{"formula": "gas-phase electron–VBr₃ collision process yielding the VBr₂⁺ fragment ion, a neutral Br atom and 2 free electrons", "xc": "B2GP-PLYP-D3(BJ)//ωB97X-D3(BJ)", "remark": "not checked against measurements; an electronic state is unsure", "thermochemical threshold energy at 0 K [eV]": 11.61}
{"formula": "bare Ir(111)", "case": "Cl atom (bonded to Si) of intact adsorbed SiCl4, coverage 0.98 per nm²", "xc": "r2SCAN+rVV10", "remark": "at best metastable, as a reacted form is lower", "bond length Cl-Si [Å]": 2.08, "height above the adsorbate-free surface's top heavy atom [Å]": 4.5}
{"formula": "amorphous SiO2 with 4.1 OH per nm²", "case": "C atom (in C8H20HfN2; bonded to 2 H, N and C; one of 4 alike) of the adsorbed product of the step O-H* + O-Hf(NEt2)3* → (O)2Hf(NEt2)2* + HNEt2 (earlier: Hf(NEt2)4 binds at O-H and loses NEt2 as HNEt2), coverage 0.69 per nm²", "xc": "r2SCAN ΔSCF on r2SCAN+rVV10 geometries", "remark": "its lab check passed, but had no case like this; one small patch, and a learned potential made the glass; the surface is metastable, as it has a lower form; the product may have lower forms", "core-level C 1s binding energy (from the vacuum level of the adsorbate-free surface, calibrated to one measured line) [eV]": 290.58}
{"formula": "gaseous SiEt(OMe)", "case": "name: ethyl(methoxo)silicon", "xc": "ωB97M-V//ωB97X-D3(BJ)", "remark": "not checked against measurements", "vertical ionization energy [eV]": 8.19, "adiabatic ionization energy [eV]": 7.76, "adiabatic electron affinity [eV]": 0.08, "anion vertical detachment energy [eV]": 0.24}
{"formula": "amorphous In-Zn mixed oxide with a molar In-to-Zn ratio of 1:1", "case": "O atom (bonded to 3 In; to 3 In and 1 Zn without the defect; 1.94 Å from the defect) at an O vacancy (charge +2; the missing O was bonded to 4 In; nearest metals In at 1.8 Å, In at 2.3 Å, In at 2.7 Å, In at 2.7 Å and In at 3.4 Å)", "xc": "DFT-r2SCAN", "remark": "such values missed their lab check; a learned potential made the glass; the structure isn't a minimum in HSE06; includes a lasting rearrangement of the glass", "quadrupole coupling C_Q of ¹⁷O [MHz]": 3.06, "field-gradient asymmetry η": 0.41}
{"formula": "Mo3Si", "sg": "Pm-3n", "case": "O trapped at a vacancy of Mo, O next to 1 Si and 2 Mo, including the vacancy's formation, O taken from O2 gas, removed Mo referred to the pure element", "xc": "PBEsol on rescaled r2SCAN geometries", "remark": "not checked against measurements", "solution energy (without zero-point energy) [eV]": 0.77, "solution energy (with zero-point energy from r2SCAN) [eV]": 0.80}
{"formula": "organosilicate glass (SiCOH) with one methyl group to three Si (modelled as Si30C10O55H30)", "case": "reaction Si-O + HCl → Si-Cl + H-O of one molecule with one Si-O bond, at one 1.62 Å bond picked for a low transition state, with the attacked Si bonded to 4 O, and the leaving O to 2 Si at an angle of 122° to the bond", "xc": "r2SCAN+rVV10", "remark": "the glass is a bond-switching model", "zero-point correction to the energy of the molecule beside the bond before it reacts (relative to the free gas and the empty glass) [eV]": 0.05, "zero-point correction to the transition-state energy (relative to the free gas and the empty glass) [eV]": 0.04, "zero-point correction to the reaction energy (from the free gas and the empty glass) [eV]": 0.12}
{"formula": "ZB AlN containing 8.33% calcium and 8.33% germanium (cation basis)", "case": "stress-free, one quasi-random Al40Ca4Ge4N48 cell", "xc": "r2SCAN+rVV10", "volume per cation site [Å³]": 21.86}